Simulation summary

harmonic transition-state theory on RPBE//rev-vdW-DF2 gives CH₃CH₂I(ads) → C₂H₅(ads) + I(ads) on Mo(110) at a Br precoverage of 5.3 nm⁻² (supercell area of 1.12 nm²) (remark: the layer rearranges into a higher form than its reference, and a lower one may exist; the reactant is unbound in this method, so this means little) a log10 of the forward rate constant in s⁻¹ (200 °C) of 6.9, a log10 of the forward rate constant in s⁻¹ (300 °C) of 8.0 and a log10 of the forward rate constant in s⁻¹ (400 °C) of 8.7.